Calculated properties

When a nanosheet of Sb2SeTe2 [R3m] (1 layer thick) is calculated with LDA, the energy of cleavage is 0.4 J/m².

When a nanosheet of bismuth tantalum sulfide BiTaS4 [Cm] (N = 2 layers) is calculated with PBE+D3(BJ) (remark: doubtful: the cells may differ in a second way, such as a distortion that only some of them made, so their differences needn't come from the stated change), the energy of cleavage is 0.4 J/m².

We ran PET-OMAD-S+D3(BJ) (machine-learned potential) on a nanosheet of ordered SnS1.5Se0.5 [Cm] (1 layer thick) and found that its energy of cleavage is 0.5 J/m².

When a nanosheet of γ-gallium selenide [R3m] (N = 3 layers) is calculated with r2SCAN+D4, the energy of cleavage is 0.2 J/m².